Q: What does B3LYP-D4/C-PCM give for the first intermediate in the aqueous cleavage of the Si-H bond of Si(NH2)3-H (a cluster model of hydrogen-rich nitride or polysilazane) by OH⁻ (3 further explicit waters, etchant at 1 mol/L, associative path; at this point: adduct)?
A: The Si-H distance (bond to the leaving group) is 1.568 Å, the Si-O distance (new bond) is 1.824 Å and the angle between the new bond and the bond to the leaving group is 177 degrees.

Task: estimate the B3LYP-D4/C-PCM result for the second intermediate in the aqueous cleavage of the Si-H bond of Si(SiH3)(OH)2-H (a cluster model of silicon) by OH⁻ (3 further explicit waters, etchant at 1 mol/L, associative path; at this point: with the bond broken and a new group on the center).
Answer: Si-H distance (bond to the leaving group) 3.538 Å

Task: estimate the ωB97X-D3(BJ) result for gaseous SiH2(nPr)⁻ (singlet, anion of: dihydrido(propyl)silicon).
Answer: Si-H distance (center to ligand) 1.546 Å, Si-C distance (center to ligand) 1.956 Å, C-Si-H angle 97 degrees and H-Si-H angle 95 degrees

Task: estimate the ωB97X-D3(BJ) result for the transition state for the gas-phase ligand-exchange reaction SiH₃N(CH₃)₂ + BCl₃ → SiH₂ClN(CH₃)₂ + BHCl₂ (reaction path with spin multiplicity 1).
Answer: Si-H distance (breaking bond) 1.81 Å, Si-H Mayer bond order (breaking bond) 0.35, B-Cl distance (breaking bond) 1.90 Å, B-Cl Mayer bond order (breaking bond) 0.90, Si-Cl distance (forming bond) 2.50 Å and Si-Cl Mayer bond order (forming bond) 0.44

Task: estimate the B3LYP-D4/C-PCM result for the first transition state in the aqueous cleavage of the Si-H bond of Si(OSiH3)3-H (a cluster model of silicon's native oxide) by HO2⁻ (keeping its O-O bond) (3 further explicit waters, etchant at 1 mol/L, associative path; at this point: Si-O forms).
Answer: Si-H distance (bond to the leaving group) 1.459 Å, magnitude of the imaginary frequency 69 cm-1, Si-O distance (forming bond) 2.665 Å and angle between the forming bond and the bond to the leaving group 72 degrees

Q: What does ωB97X-D3(BJ) give for the insertion channel of the gas-phase SiH₂ + SiH₄ reaction leading to Si₂H₆?
A: The Si-H distance (broken bond, in the product) is 3.17 Å, the Si-H Mayer bond order (broken bond, in the product) is 0.00, the Si-Si distance (new bond in the product) is 2.33 Å, the Si-Si Mayer bond order (new bond in the product) is 0.95, the Si-H distance (new bond in the product) is 1.49 Å and the Si-H Mayer bond order (new bond in the product) is 0.95.

Task: estimate the B3LYP-D4/C-PCM result for the intermediate in the aqueous oxidation of the Si-H bond of Si(SiH3)(SnH3)(OH)-H (a cluster model of SiGeSn) by HO2⁻ (3 further explicit waters, etchant at 1 mol/L, multistep oxidation; at this point: adduct).
Answer: Si-H distance (bond to the leaving group) 1.543 Å

Task: estimate the B3LYP-D4/C-PCM result for the intermediate in the aqueous oxidation of the Si-H bond of SiH-H on an edge of a ten-atom cage cut from silicon and capped with H, as on a (100) face (a cluster model of silicon) by peracetic acid (3 further explicit waters, etchant at 1 mol/L, multistep oxidation; at this point: adduct).
Answer: Si-H distance (bond to the leaving group) 1.491 Å, Si-O distance (new bond) 2.021 Å and angle between the new bond and the bond to the leaving group 88 degrees

Task: estimate the ωB97X-D3(BJ) result for the reactant complex of the gas-phase oxidative addition Mo(CO)5 + SiH2Cl2 → MoH(SiHCl2)(CO)5 (singlet).
Answer: Si-H distance (bond that the reaction breaks) 1.47 Å, Si-H Mayer bond order (bond that the reaction breaks) 0.95, Mo-Si distance (bond that the reaction forms) 3.70 Å, Mo-Si Mayer bond order (bond that the reaction forms) 0.00, Mo-H distance (bond that the reaction forms) 3.76 Å and Mo-H Mayer bond order (bond that the reaction forms) 0.00

Q: What does B3LYP-D4/C-PCM give for the second intermediate in the aqueous cleavage of the Si-H bond of Si-H on the dimer of a nine-atom cage cut from Si(100) and capped with H (a cluster model of silicon) by F⁻ (3 further explicit waters, etchant at 1 mol/L, associative path; at this point: adduct)?
A: The Si-H distance (bond to the leaving group) is 1.496 Å, the Si-F distance (new bond) is 1.916 Å and the angle between the new bond and the bond to the leaving group is 86 degrees.

Q: What does B3LYP-D4/C-PCM give for the first intermediate in the aqueous cleavage of the Si-H bond of SiHF2-H by HF2⁻ (3 further explicit waters, etchant at 1 mol/L, associative path; at this point: adduct)?
A: The Si-H distance (bond to the leaving group) is 1.477 Å.

Task: estimate the B3LYP-D4/C-PCM result for the first transition state in the aqueous cleavage of the Si-H bond of Si(GeH3)2(OH)-H (a cluster model of SiGe) by OH⁻ (3 further explicit waters, etchant at 1 mol/L, associative path; at this point: Si-O forms and 2 H transfers).
Answer: Si-H distance (bond to the leaving group) 1.513 Å, magnitude of the imaginary frequency 128 cm-1, Si-O distance (forming bond) 2.428 Å and angle between the forming bond and the bond to the leaving group 177 degrees

Q: What does PBE0-D3(BJ) give for gaseous SiH3(NHEt)?
A: The Si-H distance (centre to ligand) is 1.487 Å, the Si-N distance (centre to ligand) is 1.715 Å, the intrinsic atomic orbital charge on the central Si is 0.79 e and the Bader charge on the central Si is 2.83 e.

Q: What does B3LYP-D4/C-PCM give for the intermediate in the aqueous oxidation of the Si-H bond of SiH(SiH3)2-H (a cluster model of silicon) by H2O2 (3 further explicit waters, etchant at 1 mol/L, multistep oxidation; at this point: adduct)?
A: The Si-H distance (bond to the leaving group) is 1.497 Å, the Si-O distance (new bond) is 2.029 Å and the angle between the new bond and the bond to the leaving group is 80 degrees.

Task: estimate the ωB97X-D3(BJ) result for the gas-phase oxidative addition CoCp(CO) + SiH2Cl2 → CoH(SiHCl2)Cp(CO).
Answer: Si-H distance (broken bond, in the product) 2.08 Å, Si-H Mayer bond order (broken bond, in the product) 0.19, Co-Si distance (new bond in the product) 2.17 Å, Co-Si Mayer bond order (new bond in the product) 0.83, Co-H distance (new bond in the product) 1.47 Å and Co-H Mayer bond order (new bond in the product) 0.68

Q: What does ωB97X-D3(BJ) give for gaseous SiH3(SiMe3)⁺ (doublet, cation of: (trimethylsilyl)silane)?
A: The Si-H distance (center to ligand) is 1.477 Å, the Si-Si distance is 2.638 Å, the H-Si-H angle (at the central atom) is 117 degrees and the H-Si-Si angle (at the central atom) is 101 degrees.

Task: estimate the ωB97X-D3(BJ) result for the reactant complex of the gas-phase oxidative addition IrCl(CO)2 + SiH2Cl2 → IrH(SiHCl2)Cl(CO)2 (singlet).
Answer: Si-H distance (bond that the reaction breaks) 1.46 Å, Si-H Mayer bond order (bond that the reaction breaks) 0.95, Ir-Si distance (bond that the reaction forms) 3.66 Å, Ir-Si Mayer bond order (bond that the reaction forms) 0.00, Ir-H distance (bond that the reaction forms) 4.01 Å and Ir-H Mayer bond order (bond that the reaction forms) 0.00

Task: estimate the B3LYP-D4/C-PCM result for the first transition state in the aqueous oxidation of the Si-H bond of Si(OH)F2-H by peracetic acid (3 further explicit waters, etchant at 1 mol/L, multistep oxidation; at this point: Si-O forms and H transfer).
Answer: Si-H distance (bond to the leaving group) 1.464 Å, magnitude of the imaginary frequency 489 cm-1, Si-O distance (forming bond) 2.130 Å and angle between the forming bond and the bond to the leaving group 75 degrees

Q: What does B3LYP-D4/C-PCM give for the second transition state in the aqueous cleavage of the Si-H bond of Si(SiH3)(SnH3)(OH)-H (a cluster model of SiGeSn) by HF (3 further explicit waters, etchant at 1 mol/L, associative path; at this point: Si-H breaks and H transfer)?
A: The Si-H distance (bond to the leaving group) is 1.808 Å and the magnitude of the imaginary frequency is 975 cm-1.

Task: estimate the ωB97X-D3(BJ) result for the transition state of the gas-phase ligand exchange SiH2Cl2 + Al(N(CH3)2)3 → SiHCl2N(CH3)2 + AlH(N(CH3)2)2 (singlet pathway, elementary step 1 of 2).
Answer: Si-H distance (bond that the reaction breaks) 1.56 Å, Si-H Mayer bond order (bond that the reaction breaks) 0.65, Al-N distance (bond that the reaction breaks) 1.91 Å, Al-N Mayer bond order (bond that the reaction breaks) 0.71, Si-N distance (bond that the reaction forms) 2.03 Å and Si-N Mayer bond order (bond that the reaction forms) 0.58

Q: What does B3LYP-D4/C-PCM give for the third transition state in the aqueous cleavage of the Si-H bond of Si(SiH3)(NH2)(OH)-H (a cluster model of silicon with nitrogen) by HF2⁻ (3 further explicit waters, etchant at 1 mol/L, associative path; at this point: Si-H breaks and H transfer)?
A: The Si-H distance (bond to the leaving group) is 1.762 Å and the magnitude of the imaginary frequency is 423 cm-1.

Task: estimate the B3LYP-D4/C-PCM result for the first transition state in the aqueous oxidation of the Si-H bond of Si(SiH3)2(OH)-H (a cluster model of silicon) by peracetic acid (3 further explicit waters, etchant at 1 mol/L, multistep oxidation; at this point: Si-O forms).
Answer: Si-H distance (bond to the leaving group) 1.517 Å, magnitude of the imaginary frequency 76 cm-1, Si-O distance (forming bond) 2.321 Å and angle between the forming bond and the bond to the leaving group 169 degrees

Q: What does ωB97X-D3(BJ) give for gaseous SiH3(CH2tBu) (name: (neopentyl)silane)?
A: The Si-H distance (center to ligand) is 1.489 Å, the Si-C distance (center to ligand) is 1.878 Å, the smallest C-Si-H angle is 108 degrees, the largest C-Si-H angle is 113 degrees and the H-Si-H angle is 108 degrees.

Q: What does ωB97X-D3(BJ) give for gaseous SiHEt2⁻ (singlet, anion of: diethylhydridosilicon)?
A: The Si-H distance (center to ligand) is 1.550 Å, the Si-C distance (center to ligand) is 1.958 Å, the C-Si-C angle is 100 degrees, the smallest C-Si-H angle is 96 degrees and the largest C-Si-H angle is 97 degrees.